| Compound | Space group | Theory | Result |
|---|---|---|---|
| monoclinic Cr₃Al₅Mn₄O₁₆ | P2 | r²SCAN+U | largest site-resolved magnetic moment 4.02 Bohr magnetons; spontaneous magnetization 0.04 T; energy by which FM order is favored over the best competing order -24.8 meV per magnetic atom |
| trigonal Al₂ZnNi₂ | P3̄m1 | r2SCAN | shear modulus of elasticity 74 GPa; modulus of elasticity 190 GPa |
| tetragonal InPt₂Li | I4/mmm | r2SCAN | mass per unit volume 13.74 g/cm³; signed distance to the hull of all other phases (positive above) -69 meV per atom; cohesion energy 4.53 eV per atom; DOS(E_F) 0.26 per eV per atom |
| PbBiTh4N4 | Cmme | r²SCAN+rVV10 | volume per atom 23.3 Å3/atom |
| SrCaGa4H4 | P-3m1 | r2SCAN | net magnetic moment μ 0.00 μ_B/atom |
| orthorhombic AgCs₂Sb | Cmcm | HSE06 | calculated E_g^dir 1.75 eV |
| GdNiIn | P-62m | r2SCAN | net magnetic moment μ 2.49 μ_B/atom |
| monoclinic Na₂GeReO₆ | P2₁/c | r2SCAN | E_form -1.81 eV per atom |